First-principles data

[r²SCAN] ferroelectric sodium nitrite (remark: signs depend on the cell's orientation): piezoelectric coefficient e15 = 0.11 C/m2, piezoelectric coefficient e24 = -0.13 C/m2, piezoelectric coefficient e31 = 0.08 C/m2, piezoelectric coefficient e32 = 0.11 C/m2, piezoelectric coefficient e33 = -0.02 C/m2
[r²SCAN+rVV10 and r²SCAN] sodium zinc tin sulfide Na2ZnSn2S6 [Fdd2] (remark: signs depend on the cell's orientation): piezoelectric coefficient e15 = 0.13 C/m2, piezoelectric coefficient e24 = -0.43 C/m2, piezoelectric coefficient e31 = 0.02 C/m2, piezoelectric coefficient e32 = -0.23 C/m2, piezoelectric coefficient e33 = -0.05 C/m2
[r²SCAN] K2NdP5O15 [Cc] (remark: signs depend on the cell's orientation): piezoelectric coefficient e11 = -0.22 C/m2, piezoelectric coefficient e12 = 0.05 C/m2, piezoelectric coefficient e13 = 0.13 C/m2, piezoelectric coefficient e15 = -0.01 C/m2, piezoelectric coefficient e24 = 0.04 C/m2, piezoelectric coefficient e26 = 0.11 C/m2
[r²SCAN] BaNbVO6 [P3] (remark: signs depend on the cell's orientation): piezoelectric coefficient e11 = -0.20 C/m2, piezoelectric coefficient e14 = -0.11 C/m2, piezoelectric coefficient e15 = 0.23 C/m2, piezoelectric coefficient e22 = 0.30 C/m2, piezoelectric coefficient e31 = 0.28 C/m2, piezoelectric coefficient e33 = 0.32 C/m2
[r²SCAN] YSiF7 [P21] (remark: signs depend on the cell's orientation): piezoelectric coefficient e14 = 0.06 C/m2, piezoelectric coefficient e16 = -0.19 C/m2, piezoelectric coefficient e21 = -0.29 C/m2, piezoelectric coefficient e22 = -0.61 C/m2, piezoelectric coefficient e23 = -0.15 C/m2, piezoelectric coefficient e25 = -0.05 C/m2
[r²SCAN] In3(PO4)2 [I-43d] (remark: signs depend on the cell's orientation): piezoelectric coefficient e14 = 0.95 C/m2
[r²SCAN] Cu2O3 (copper sesquioxide) [Fdd2] (remark: signs depend on the cell's orientation): piezoelectric coefficient e15 = 0.18 C/m2, piezoelectric coefficient e24 = 0.11 C/m2, piezoelectric coefficient e31 = 0.37 C/m2, piezoelectric coefficient e32 = 0.36 C/m2, piezoelectric coefficient e33 = 0.06 C/m2
[r²SCAN] Ca4LaO(BO3)3 [Cm] (remark: signs depend on the cell's orientation): piezoelectric coefficient e11 = 0.26 C/m2, piezoelectric coefficient e12 = 0.38 C/m2, piezoelectric coefficient e13 = -0.13 C/m2, piezoelectric coefficient e15 = 0.29 C/m2, piezoelectric coefficient e24 = 0.36 C/m2, piezoelectric coefficient e26 = 0.89 C/m2